Calculated properties

HSE06 predicts that Lu5Bi3S12 (Pm, No. 6) has a theoretical smallest direct band-gap energy E_g,dir of 2.63 eV. r²SCAN predicts that MgNi18Pt33Ag8 (P-3m1, No. 164) has a V/N of 14.4 Å³/atom. HSE06+D3 gives Sr19In2Sn19O40 (C2, No. 5) a theoretical energy gap of 1.00 eV. LAK predicts that Sc2TiN3 (P4/nmm, No. 129) has a calculated density of 4.55 g/cm³ and an electronic density of states at the Fermi level N(E_F) of 0.16 per eV per atom.